Simulation summary

We ran GGA-PBE on Mg4TiN4 in P-43m, No. 215 and found that its lattice parameter a is 4.844 angstrom.

When BiCuSeO(100) in P4/nmm, No. 129 (d_slab = 7.8 Å) is calculated with LDA, the ionization potential is 4.52 eV.

When ordered Hf0.5Zr0.5Cl4 in P2, No. 3 is calculated with PBE+D3(BJ), the mean bond length at the Zr site for 6-fold coordination is 2.503 angstrom.

We ran r²SCAN on a Ga-for-Si substitution (GaSi) (next to 5 Si and 5 W) in TaW3Si8 in Fmmm, No. 69 (1 of 16 replaced) and found that its D(E) averaged from about 0.4 eV below to about 0.4 eV above E_F is 0.237 states/eV per atom.

When N substituting for O in α-quartz SiO2 in P3221 (5.56% N) is calculated with GGA-PBEsol, the lattice parameter a is 4.969 angstrom, the lattice parameter c is 5.460 angstrom, the avg. dopant–NN distance (2 neighbors) is 1.707 angstrom and the ΔV_atom/V_atom is 0.712 %.

When rock salt RbCl(001) in Fm-3m, No. 225 (d_slab = 10.0 Å) is calculated with MACE-MPA-0 (machine-learned potential), the surface formation energy is 0.13 J/m2.

We ran SevenNet-l3i5 (machine-learned potential) on SiGeS4O12 in P-1 and found that its transverse acoustic velocity v_T in polycrystalline form is 3.088 km/s and its Debye temperature from elastic wave velocities is 424.8 K.

When WC-type MoC(11-20) (d_slab = 10.2 Å) is calculated with r²SCAN, the D(E) averaged from about 0.2 eV below to about 0.2 eV above E_F is 0.412 states/eV per atom.

We ran LDA on a 2D slab of Hf3S2Se2Te2 in C2/m, No. 12 (number of layers: 1) (remark: doubtful) and found that its electron work function is 5.12 eV.

We ran MACE-MPA-0 (machine-learned potential) on a neutral Co vacancy (site 1 of 3) in CoNiAl2 in Imm2 (24-atom cell, from the pure elements) and found that its energy of formation is 0.96 eV.

We ran MACE-MPA-0 (machine-learned potential) on ScIn2AlN4 in Pmmm, No. 47 and found that its formation enthalpy is -0.54 eV/atom.

We ran PBE+D3(BJ) on InGa3Te2Se2 in P3m1, No. 156 and found that its lattice parameter a is 3.996 angstrom and its lattice parameter c is 16.38 angstrom.